Mn4CoSiB2 (space group C2/m) by r²SCAN -> E_form -0.33 eV/atom
Li5AlTc8N16 (space group C2/m) by r²SCANh -> E_form -0.48 eV/atom
PdAs2S4 (space group P21/c) by r²SCAN+rVV10 -> E_form -0.09 eV/atom
Zr2WRe3 (space group P63/mmc) by GGA-PBEsol -> E_form -0.29 eV/atom
Ge2ON2 (space group Cc) by r²SCAN -> E_form -0.38 eV/atom
scandium monogermanide (space group I41/amd), non-spin-polarized by r²SCAN -> E_form -0.77 eV/atom
Ag2HfIrO5 (space group P42/mcm) by r²SCAN -> E_form -1.33 eV/atom
Pt7Al3O6 (space group P-3m1) by r²SCAN -> E_form -1.61 eV/atom
rubidium lead trichloride (space group P4/nmm) by r²SCAN+rVV10 -> E_form -1.71 eV/atom
Al2V2S5 (space group R-3m) by r²SCAN+rVV10 -> E_form -1.25 eV/atom
Gd3Nb4O3 (space group I4/mmm) by r²SCAN -> E_form -1.73 eV/atom
SiB20P20 (space group I41md) by r²SCAN -> E_form -0.46 eV/atom